First-principles data

harmonic transition-state theory on optB88-vdW//rev-vdW-DF2 gives the reaction Ru(PhEt)(chd)* → Ru(cyclo[CH2CHCHCHCHCH])(PhEt)* + H* on Ru(0001) precovered with 7.5 O per nm² (1.59 nm² cell, PhEt: ethylbenzene, chd: 1,3-cyclohexadiene) (remark: the same calculation in rev-vdW-DF2 missed its lab check on clean surfaces' barriers; any barrier to entering the layer is left out; may be too fast, as any rise to the separated fragments isn't counted) a log10 of the probability of reaction per impinging gas molecule at 300 °C, provided the layer does not block it of 0.0. harmonic transition-state theory on RPBE//rev-vdW-DF2 predicts that the reaction SiF2* → SiF* + F* on Mo(110) precovered with 10.7 O per nm² (1.12 nm² cell) (remark: the layer has a lower arrangement that the search missed; the layer rearranges into a higher form than its reference, and a lower one may exist; any barrier to entering the layer is left out) has a log10 of the probability of reaction per impinging gas molecule at 300 °C, provided the layer does not block it of -3.2.